First-principles data

complex of hydrogen with silicon-site boron close to where Si₄O₅N₂ meets (001)-oriented Si, Si side of interface 1, d = 7.7 Å / HSE06 (remark: one site in one model; one charge is only metastable; this method missed its lab check) / transition level above valence band of Si (0/-1) 1.35 eV
H-containing Pt_Si complex near the SiO₂/Si(001) interface (model no. 3), Si side of interface 1, d = 3.4 Å / r2SCAN (remark: one site in one model; the passivant doesn't stay bonded at the defect; not checked against measurements) / transition level above valence band of Si (+1/0) 0.08 eV / transition level above valence band of Si (0/-1) 0.26 eV
near-interface N vacancy complexed with 2 H atoms at Si₃N₄/Si(001), distance from interface 1 into the amorphous Si₃N₄: 2.1 Å / r2SCAN (remark: one site in one model; one charge is only metastable; the passivant doesn't stay bonded at the defect; the same calculation in HSE06 missed its lab check) / transition level above valence band of Si (+2/+1) -1.05 eV
Si on Hf's site near the interface of Hf0.5Zr0.5O2/SiO2 on Si(001), 0.8 Å into the amorphous SiO2 from interface 2, the first interface of SiO2 with Hf0.5Zr0.5O2, at a site bonded to 5 O / r2SCAN (remark: one site in one model; a metastable level in HSE06; the same calculation in HSE06 missed its lab check) / transition level above valence band of Si (-1/-2) 0.70 eV
O vacancy near the interface of HfO2/SiO2 on Si(001) (model 2), 1.6 Å on the a-SiO₂ side of interface 3, the second one between SiO₂ and HfO₂, at a site bonded to 1 Hf + 2 Si / TASK (remark: one site in one model; one charge is only metastable; the defect moves or rebonds away from this site; not converged with the cell's size; the same calculation in HSE06 missed its lab check) / transition level above valence band of Si (+2/+1) 1.22 eV / transition level above valence band of Si (+2/0) -0.49 eV
H_i close to the Si(001)–Si₂N₂O boundary, 4.5 Å from interface 2 in a-Si₂N₂O, bonded to 1 N for q = +1 and to 1 N for q = -1 / HISS (remark: one site in one model; one charge is only metastable; its rebonding leaves an atom further out short of a bond; the H stays a proton, with its electrons on the stack's own atoms; its depth differs with its charge; the same calculation in HSE06 missed its lab check) / transition level above valence band of Si (+1/-1) 1.92 eV / transition level above valence band of Si (0/-1) -0.46 eV